An In atom (bonded to 6 O; 3.66 Å from the defect) at an O vacancy (charge 0; the missing O was bonded to 1 In, 2 Ga and 1 Zn; nearest metals Ga at 1.8 Å, In at 1.8 Å, Zn at 2.5 Å, Ga at 2.5 Å and Ga at 3.5 Å) in amorphous 3:2:1 indium-gallium-zinc oxide was studied in LAK on r2SCAN geometries (remark: such values missed their lab check, which had only other elements; a learned potential made the glass), where its quadrupole coupling C_Q of ¹¹⁵In equals -115 MHz.

Within LAK on r2SCAN geometries, an In atom (bonded to 6 O; 2.77 Å from the defect) at interstitial H (charge -1; as a hydroxyl; nearest metals Ga at 2.3 Å, Ga at 2.4 Å, In at 2.7 Å, In at 2.8 Å and In at 3.0 Å) in amorphous 2:3:1 indium-gallium-zinc oxide (remark: such values missed their lab check, which had only other elements; a learned potential made the glass; metals trap two of the electrons, and in HSE06 such forms are almost never as stable as charge +1; includes a lasting rearrangement of the glass) is found to have a quadrupole coupling C_Q of ¹¹⁵In of -193 MHz.

An In atom (bonded to 6 O; 3.48 Å from the defect) at an O vacancy holding two H (charge +2; as one H on metal and a hydroxyl; the missing O was bonded to 4 In; nearest metals In at 2.1 Å, In at 2.1 Å, In at 2.4 Å, In at 2.6 Å and In at 3.5 Å) in amorphous-phase In₂O₃ was studied in HSE06 on r2SCAN geometries (remark: such values missed their lab check, which had only other elements; a learned potential made the glass), where its quadrupole coupling C_Q of ¹¹⁵In equals 138 MHz.

Within r²SCAN, an In atom (bonded to 5 O; 3.69 Å from the defect) at an O vacancy with one H 4.0 Å away (charge -1; as H on metal; the missing O was bonded to 2 In and 2 Zn; the metals nearest to the vacant site are Ga at 1.6 Å, In at 1.6 Å, Zn at 2.1 Å, Ga at 3.2 Å and Zn at 3.4 Å) in amorphous 3:1:1 indium-gallium-zinc oxide (remark: such values missed their lab check, which had only other elements; a learned potential made the glass; it may ionize in a larger cell; metals trap two of the electrons, and in HSE06 such forms are almost never as stable as charge +1) is found to have a quadrupole coupling C_Q of ¹¹⁵In of -231 MHz and a field-gradient asymmetry η of 0.62.

Within HSE06 on r2SCAN geometries, an In atom (bonded to 5 O; 2.89 Å from the defect) at interstitial H (charge +1; as a hydroxyl; nearest metals Zn at 2.5 Å, In at 2.8 Å, In at 2.9 Å, In at 2.9 Å and In at 3.0 Å) in amorphous In-Ga-Zn oxide (In:Ga:Zn = 10:1:1) (remark: such values missed their lab check, which had only other elements; a learned potential made the glass) is found to have a quadrupole coupling C_Q of ¹¹⁵In of 303 MHz.

An In atom (bonded to 5 O; 3.44 Å from the defect) at an O vacancy with one H 3.5 Å away (charge -1; as H on metal; the missing O was bonded to 2 In and 1 Ga; the metals nearest to the vacant site are In at 1.7 Å, In at 1.8 Å, In at 2.1 Å, In at 3.0 Å and In at 3.6 Å) in amorphous 4:1:1 indium-gallium-zinc oxide was studied in LAK on r2SCAN geometries (remark: such values missed their lab check, which had only other elements; a learned potential made the glass; it may ionize in a larger cell; metals trap two of the electrons, and in HSE06 such forms are almost never as stable as charge +1), where its quadrupole coupling C_Q of ¹¹⁵In equals 267 MHz.

Within r²SCAN, an In atom (bonded to 6 O; 3.80 Å from the defect) at an O vacancy (charge 0; the missing O was bonded to 3 Ga; nearest metals Ga at 1.5 Å, Ga at 2.0 Å, Ga at 2.1 Å, In at 3.5 Å and Ga at 3.7 Å) in amorphous InGaO_x (In/Ga = 1/5) (remark: such values missed their lab check, which had only other elements; a learned potential made the glass) is found to have a quadrupole coupling C_Q of ¹¹⁵In of 253 MHz and a field-gradient asymmetry η of 0.88.

Within HSE06 on r2SCAN geometries, an In atom (bonded to 6 O; 2.48 Å from the defect) at interstitial H (charge +1; as a hydroxyl; nearest metals Zn at 2.4 Å, In at 2.5 Å, Zn at 2.5 Å, In at 2.6 Å and Zn at 2.7 Å) in amorphous 1:1:4 indium-gallium-zinc oxide (remark: such values missed their lab check, which had only other elements; a learned potential made the glass; includes a lasting rearrangement of the glass) is found to have a quadrupole coupling C_Q of ¹¹⁵In of 266 MHz.

Within LAK on r2SCAN geometries, an In atom (bonded to 5 O; 3.67 Å from the defect) at interstitial H (charge +1; as a hydroxyl; nearest metals Zn at 2.4 Å, In at 2.6 Å, In at 2.8 Å, In at 2.9 Å and In at 3.0 Å) in amorphous InZnO_x (In/Zn = 2/1) (remark: such values missed their lab check, which had only other elements; a learned potential made the glass; the structure isn't a minimum in HSE06) is found to have a quadrupole coupling C_Q of ¹¹⁵In of -95 MHz.

An In atom (bonded to 5 O; 2.59 Å from the defect) at two interstitial H from a split H2 (charge 0; as one H on metal and a hydroxyl; the metals nearest to either H are Zn at 1.6 Å, Zn at 2.4 Å, Zn at 2.5 Å, In at 2.6 Å and In at 2.7 Å) in amorphous In-Zn oxide (In:Zn = 1:5) was studied in r²SCAN (remark: such values missed their lab check, which had only other elements; a learned potential made the glass; includes a lasting rearrangement of the glass), where its quadrupole coupling C_Q of ¹¹⁵In equals 255 MHz and its field-gradient asymmetry η equals 0.42.

Within HSE06 on r2SCAN geometries, an In atom (neighbours O at 2.11, 2.15, 2.19, 2.19 and 2.26 Å; H at 1.88 Å; nearest metal Ga at 3.05 Å; 1.88 Å from the defect) at an O vacancy holding one H (charge -1; as H on metal; the missing O was bonded to 4 In; nearest metals In at 2.1 Å, In at 2.2 Å, In at 2.3 Å, In at 2.4 Å and Ga at 2.7 Å) in amorphous InGaO_x (In/Ga = 2/1) (remark: such values missed their lab check, which had only other elements; a learned potential made the glass; it may ionize in a larger cell; metals trap two of the electrons, and in HSE06 such forms are almost never as stable as charge +1) is found to have a quadrupole coupling C_Q of ¹¹⁵In of -82 MHz and a field-gradient asymmetry η of 0.13.

Within r²SCAN, an In atom (bonded to 5 O; 3.11 Å from the defect) at an O vacancy (charge 0; the missing O was bonded to 2 In and 1 Zn; nearest metals In at 1.7 Å, In at 2.2 Å, Zn at 2.4 Å, In at 3.0 Å and In at 3.1 Å) in amorphous 2:1:3 indium-gallium-zinc oxide (remark: such values missed their lab check, which had only other elements; a learned potential made the glass) is found to have a quadrupole coupling C_Q of ¹¹⁵In of -289 MHz and a field-gradient asymmetry η of 0.35.

An In atom (bonded to 5 O; 3.66 Å from the defect) at an O vacancy holding two H (charge +2; as one H on metal and a hydroxyl; the missing O was bonded to 2 In and 2 Zn; nearest metals In at 1.9 Å, Zn at 2.1 Å, Zn at 2.2 Å, In at 2.6 Å and Zn at 3.7 Å) in amorphous 5:1:3 indium-gallium-zinc oxide was studied in r²SCAN (remark: such values missed their lab check, which had only other elements; a learned potential made the glass), where its quadrupole coupling C_Q of ¹¹⁵In equals -144 MHz and its field-gradient asymmetry η equals 0.75.

Within HSE06 on r2SCAN geometries, an In atom (bonded to 5 O at 2.06 to 2.23 Å) in amorphous 2:1:2 indium-gallium-zinc oxide (defect-free, quenched sample 5) (remark: such values missed their lab check, which had only other elements; a learned potential made the glass) is found to have a quadrupole coupling C_Q of ¹¹⁵In of 289 MHz.

Within LAK on r2SCAN geometries, an In atom (bonded to 6 O; 3.85 Å from the defect) at an O vacancy holding two H (charge 0; as two H on metals; the missing O was bonded to 1 In, 2 Ga and 1 Zn; nearest metals Ga at 1.7 Å, Zn at 1.8 Å, In at 2.2 Å, Ga at 3.1 Å and In at 3.7 Å) in amorphous In-Ga-Zn oxide (In:Ga:Zn = 2:1:1) (remark: such values missed their lab check, which had only other elements; a learned potential made the glass) is found to have a quadrupole coupling C_Q of ¹¹⁵In of 104 MHz.

Within HSE06 on r2SCAN geometries, an In atom (bonded to 5 O and 1 H; to 5 O without the defect; 2.32 Å from the defect) at an O vacancy holding one H (charge -1; as H on metal; the missing O was bonded to 4 In; nearest metals In at 1.7 Å, In at 2.3 Å, In at 2.4 Å, In at 2.7 Å and In at 3.2 Å) in amorphous InGaO_x (In/Ga = 3/1) (remark: such values missed their lab check, which had only other elements; a learned potential made the glass; it may ionize in a larger cell; metals trap two of the electrons, and in HSE06 such forms are almost never as stable as charge +1; the sign means little, as η is near 1) is found to have a quadrupole coupling C_Q of ¹¹⁵In of -175 MHz.

Within HSE06 on r2SCAN geometries, an In atom (bonded to 5 O; to 6 O without the defect; 2.48 Å from the defect) at an O vacancy (charge +2; the missing O was bonded to 1 In, 2 Ga and 1 Zn; nearest metals Zn at 2.2 Å, Ga at 2.3 Å, Ga at 2.4 Å, In at 2.5 Å and Zn at 3.4 Å) in amorphous 3:1:2 indium-gallium-zinc oxide (remark: such values missed their lab check, which had only other elements; a learned potential made the glass) is found to have a quadrupole coupling C_Q of ¹¹⁵In of 184 MHz.

Within HSE06 on r2SCAN geometries, an In atom (bonded to 5 O; 2.71 Å from the defect) at interstitial H (charge +1; as a hydroxyl; nearest metals Ga at 2.4 Å, In at 2.6 Å, In at 2.7 Å, In at 3.0 Å and Ga at 3.1 Å) in amorphous InGaO_x (In/Ga = 1/2) (remark: such values missed their lab check, which had only other elements; a learned potential made the glass) is found to have a quadrupole coupling C_Q of ¹¹⁵In of 208 MHz.

Within HSE06 on r2SCAN geometries, an In atom (bonded to 5 O; to 6 O without the defect; 2.62 Å from the defect) at an O vacancy with two H 4.1 and 4.2 Å away (charge 0; as two H on metals; the missing O was bonded to 4 In; the metals nearest to the vacant site are In at 2.3 Å, In at 2.6 Å, In at 2.6 Å, In at 2.8 Å and Zn at 3.0 Å) in amorphous In-Zn oxide (In:Zn = 1:2) (remark: such values missed their lab check, which had only other elements; a learned potential made the glass) is found to have a quadrupole coupling C_Q of ¹¹⁵In of 374 MHz.

An In atom (bonded to 5 O at 2.05 to 2.44 Å) in amorphous InZnO_x (In/Zn = 1/1) (defect-free, quenched sample 7) was studied in r²SCAN (remark: such values missed their lab check, which had only other elements; a learned potential made the glass), where its quadrupole coupling C_Q of ¹¹⁵In equals 196 MHz and its field-gradient asymmetry η equals 0.79.

An In atom (bonded to 5 O; 2.21 Å from the defect) at an O vacancy holding two H (charge 0; as two H on metals; the missing O was bonded to 3 In; nearest metals In at 1.8 Å, In at 2.2 Å, In at 2.3 Å, In at 3.1 Å and In at 3.3 Å) in amorphous In-Zn oxide (In:Zn = 5:1) was studied in LAK on r2SCAN geometries (remark: such values missed their lab check, which had only other elements; a learned potential made the glass; includes a lasting rearrangement of the glass), where its quadrupole coupling C_Q of ¹¹⁵In equals 279 MHz.

Within HSE06 on r2SCAN geometries, an In atom (bonded to 5 O; to 6 O without the defect; 2.53 Å from the defect) at an O vacancy (charge +2; the missing O was bonded to 1 In and 2 Ga; nearest metals Ga at 1.8 Å, Ga at 2.3 Å, In at 2.5 Å, In at 3.1 Å and In at 3.4 Å) in amorphous InGaO_x (In/Ga = 1/1) (remark: such values missed their lab check, which had only other elements; a learned potential made the glass) is found to have a quadrupole coupling C_Q of ¹¹⁵In of 100 MHz.

An In atom (bonded to 6 O at 2.08 to 2.41 Å) in amorphous 1:3:6 indium-gallium-zinc oxide (defect-free, quenched sample 6) was studied in r²SCAN (remark: such values missed their lab check, which had only other elements; a learned potential made the glass), where its quadrupole coupling C_Q of ¹¹⁵In equals -125 MHz and its field-gradient asymmetry η equals 0.86.